| formula | space group | method | net magnetic moment μ [μB/atom] |
|---|---|---|---|
| monoclinic CsCrCl3 | No. 15 | r²SCAN+rVV10 | 0.00 |
| hexagonal Li5CuN2 | No. 191 | HSE06 | 0.00 |
| tetradymite (Bi2Te2S) | - | r²SCAN+D4 | 0.00 |
| CaGeO3 perovskite | No. 62 | HSE06 | 0.00 |
| K2Cu2ThS4 | C2/m | r²SCAN+rVV10 | 0.00 |
| FeIrSi | Pnma | r2SCAN | 1.01 |
| tetragonal Ba2HfS4 | No. 139 | r2SCAN | 0.00 |
| triclinic Cs5MnS3I | No. 1 | PBE | 0.00 |
| cubic MnFeRuSi | No. 216 | r²SCAN+rVV10 | 0.00 |
| hexagonal Hf7Zr2Se | No. 187 | r2SCAN | 0.00 |
| monoclinic CdGeO3 | No. 15 | PBE | 0.00 |
| hexagonal K2OsO4 | No. 189 | HSE06 | 0.00 |